1. AgInTe2 (I-42d): r²SCAN with spin-orbit coupling conduction-band-edge spin splitting calculated with r²SCAN 0.000 meV, r2SCAN Rashba coefficient α_R at the CBM 0.01 eV Å, valley splitting at the valence band maximum (r2SCAN) 0.000 meV